According to BEEF-vdW, Al substituting for Ga in PdNiGa (P4/nmm) (1 in 8) has a density of states N(E) averaged over approximately E_F ± 0.4 eV of 0.685 states/eV per atom. At the HSE06 hybrid DFT level, arsenic substituting for selenium in a sheet of TiSe2 (1 in 24) (remark: doubtful) shows a work function φ of 5.77 eV. At the PET-OMAD-S (machine-learned potential) level, a neutral H interstitial in YRu2Zn2C (P4/mmm) (24-atom cell, from the pure elements) shows a defect formation energy of -0.01 eV. According to r2SCAN meta-GGA, O'3-NaNiO2 (100) (10.0 Å film) has a net magnetic moment μ of 0.25 μB/atom. According to DFT-LDA, a sheet of HfSn2S2Se4 (C2/m) (2 layers) has a calculated bandgap of 0.15 eV. At the DFT-LDA level, Sr2MgAu3Al4 (No. 115) shows a density of states N(E) averaged over approximately E_F ± 0.4 eV of 0.505 states/eV per atom. According to DD-r2SCANH, a neutral In-on-Al antisite (site 2 of 2) in In2Al3P5 (I-4m2) (30-atom cell) has a calculated widest DOS gap near the Fermi level E_F of 2.323 eV and a calculated HOMO-LUMO gap of 2.323 eV. At the r2SCAN+D3(BJ) level, Zr2NbIn (110) (No. 123) (7.5 Å film) shows a work function φ of 4.24 eV. According to SOGGA, Mg2GaGe (No. 11) (remark: doubtful: it includes the strain energy of another functional's geometry) has a formation energy per atom of -0.17 eV per atom. According to PET-OMat-S (machine-learned potential), neutral argon in an interstitial position in TaSe4 (No. 15) (30-atom cell, Se-rich) has a defect formation energy of 2.02 eV. According to r2SCAN+rVV10, D022 Pd3In has a density of states N(E) averaged over approximately E_F ± 0.4 eV of 0.482 states/eV per atom. At the r2SCAN+rVV10 level, Ba4SrCa3Te8 (No. 166) (remark: doubtful: it includes the strain energy of another functional's geometry) shows a ΔE_mix vs. R-3m BaSrTe2 and R-3m BaCaTe2 of 3.919 meV/atom. At the GGA-PBEsol level, Fe5Co (No. 10) shows a polycrystalline P-wave velocity of 6.318 km s⁻¹, a transverse wave speed c_T in a polycrystalline solid of 3.457 km s⁻¹ and a θ_D^el of 516.8 K. At the HSE06 hybrid DFT level, MgHgTe2 (Pmn21) shows a calculated widest DOS gap near the Fermi level E_F of 1.380 eV and a calculated HOMO-LUMO gap of 1.380 eV. According to r2SCAN+rVV10, AuCoO2 (10-10) (No. 166) (8.3 Å film) has a net magnetic moment μ of 0.30 μB/atom. At the r2SCAN meta-GGA level, Ta4N5 (No. 87) shows a formation energy per atom of -1.28 eV per atom.